| Crystal | Space group | Theory | Result |
|---|---|---|---|
| Bi3S4 | R-3m | r2SCAN+rVV10 | magnetic moment 0.00 μB/atom |
| ordered Hf0.5Zr0.5Zn(331) slab | Fm-3m | r2SCAN | surface energy 2.00 J/m2 |